Within GGA-PBEsol, P substituting for B in MoB3 (R-3m) (1 in 24) is found to have a substitution energy of 1.81 eV. Fe substituting for Rh in LiRhGa2 (Fm-3m) (1 in 8) was studied in DFT-LDA, where its substitution energy equals 1.29 eV. Within HSE, titanium on the vanadium site in VNb<sub>2</sub>TaN<sub>4</sub> (P-6m2, #187) (sublattice concentration 1/4) (remark: doubtful: it includes the strain energy of another functional's geometry) is found to have a substitution energy of -0.78 eV. Chromium on the titanium site in NiAs-type titanium monoselenide (P6<sub>3</sub>/mmc, #194) (sublattice concentration 1/18) was studied in optB86b-vdW (remark: doubtful: it includes the strain energy of another functional's geometry), where its substitution energy equals 3.02 eV.